First-principles data

compound	space group	theory	remark	density of states N(E) averaged over approximately EF ± 0.2 eV [states/eV per atom]
ordered LaAl0.5Ga0.5S3	P4/mmm	LAK	doubtful	0.055